formula, system, method, shortest Rh-Ru distance from the solute [Å], Bader charge of the Rh solute [e], Voronoi volume of the Rh solute [Å³]
"Rh at the [1-210](10-12) STGB in hcp Ru (tilt axis [1-210], boundary plane (10-12))", "most stable site, one solute atom per 0.69 nm²", r²SCAN, 2.58, -0.20, 14.9